Computed values

r2SCAN meta-GGA gives an In atom (bonded to 5 O at 2.09 to 2.28 Å) in amorphous In-Zn mixed oxide with a molar In-to-Zn ratio of 1:3 (quenched structure 6, no defects) (remark: such values missed their lab check, which had only other elements; a learned potential made the glass) a C_Q (e²qQ/h) of ¹¹⁵In of -154 MHz and an EFG tensor asymmetry of 0.17.

r2SCAN meta-GGA gives an In atom (bonded to 5 O at 2.12 to 2.20 Å) in glassy In2O3 (quenched structure 7, no defects) (remark: such values missed their lab check, which had only other elements; a learned potential made the glass) a C_Q (e²qQ/h) of ¹¹⁵In of 293 MHz and an EFG tensor asymmetry of 0.24.

r2SCAN meta-GGA gives an In atom (bonded to 5 O and 1 H; to 6 O without the defect; 2.35 Å from the defect) at an O vacancy with one H 3.4 Å away (charge -1; as H on metal; the missing O was bonded to 3 In and 1 Ga; the metals nearest to the vacant site are Ga at 1.5 Å, Zn at 1.9 Å, Ga at 2.2 Å, Zn at 3.2 Å and Ga at 3.3 Å) in glassy InGaZnO4 (remark: such values missed their lab check, which had only other elements; a learned potential made the glass; metals trap two of the electrons, and in HSE06 such forms are almost never as stable as charge +1) a C_Q (e²qQ/h) of ¹¹⁵In of -183 MHz and an EFG tensor asymmetry of 0.70.

r2SCAN meta-GGA predicts that an In atom (bonded to 4 O; 3.07 Å from the defect) at interstitial H (charge +1; as a hydroxyl; nearest metals In at 2.6 Å, In at 2.7 Å, In at 2.8 Å, In at 2.9 Å and In at 3.1 Å) in amorphous In-Zn mixed oxide with a molar In-to-Zn ratio of 5:1 (remark: such values missed their lab check, which had only other elements; a learned potential made the glass) has a C_Q (e²qQ/h) of ¹¹⁵In of 197 MHz and an EFG tensor asymmetry of 0.82.

r2SCAN meta-GGA gives an In atom (bonded to 5 O; 3.36 Å from the defect) at interstitial H (charge -1; as a hydroxyl; nearest metals Zn at 2.4 Å, Ga at 2.5 Å, Zn at 2.6 Å, Ga at 2.6 Å and In at 3.1 Å) in amorphous 1:4:1 indium-gallium-zinc oxide (remark: such values missed their lab check, which had only other elements; a learned potential made the glass; metals trap two of the electrons, and in HSE06 such forms are almost never as stable as charge +1; includes a lasting rearrangement of the glass) a C_Q (e²qQ/h) of ¹¹⁵In of -183 MHz and an EFG tensor asymmetry of 0.64.

r2SCAN meta-GGA predicts that an In atom (bonded to 5 O; 3.51 Å from the defect) at an O vacancy holding one H (charge -1; as H on metal; the missing O was bonded to 2 In and 2 Ga; nearest metals Ga at 1.9 Å, In at 2.1 Å, In at 2.2 Å, Ga at 2.3 Å and Ga at 3.6 Å) in amorphous In-Ga oxide (In:Ga = 1:1) (remark: such values missed their lab check, which had only other elements; a learned potential made the glass; metals trap two of the electrons, and in HSE06 such forms are almost never as stable as charge +1) has a C_Q (e²qQ/h) of ¹¹⁵In of 306 MHz and an EFG tensor asymmetry of 0.77.

r2SCAN meta-GGA predicts that an In atom (bonded to 6 O and 1 H; to 6 O without the defect; 1.97 Å from the defect) at interstitial H (charge -1; as H on metal; nearest metals In at 1.8 Å, In at 2.0 Å, Ga at 2.7 Å, Ga at 2.9 Å and Ga at 3.0 Å) in amorphous In-Ga mixed oxide with a molar In-to-Ga ratio of 1:2 (remark: such values missed their lab check, which had only other elements; a learned potential made the glass; usually not the lowest form at this charge) has a C_Q (e²qQ/h) of ¹¹⁵In of 139 MHz and an EFG tensor asymmetry of 0.25.

r2SCAN meta-GGA gives an In atom (bonded to 6 O at 2.08 to 2.50 Å) in amorphous 3:2:1 indium-gallium-zinc oxide (quenched structure 6, no defects) (remark: such values missed their lab check, which had only other elements; a learned potential made the glass) a C_Q (e²qQ/h) of ¹¹⁵In of 252 MHz and an EFG tensor asymmetry of 0.31.